Simulation summary

TiICl3 (P21/m) | r²SCAN+rVV10 | ΔE(VB1–VB2) 0.55 eV
potassium barium protactinium oxide K2BaPa2O7 (I4/mmm) | r²SCAN | ΔE(VB1–VB2) 0.11 eV